{"compound": "HfB2", "space_group": "#191", "system": "Cl bound to the B vacancy, Cl neighboring 1 B, incl. B vacancy formation, μ_Cl from Cl2(g), μ_B from pure B", "method": "r2SCAN+rVV10 on rescaled r2SCAN geometries", "remark": "not checked against measurements", "solution energy without ZPE correction [eV]": 8.95, "zero-point-corrected dissolution energy (zero-point term from r²SCAN) [eV]": 9.00}